Calculated properties

vdW-DF2 predicts that the (001) surface of Sr2O5I in C2 (5.6 Å film) has a work function Φ of 3.41 eV.

r2SCAN gives the (110) surface of SrLa4Ag5 in P4/mmm (8.0 Å film) (remark: doubtful: the cells may differ in a second way, such as a distortion that only some of them made, so their differences needn't come from the stated change) a work function Φ of 2.89 eV.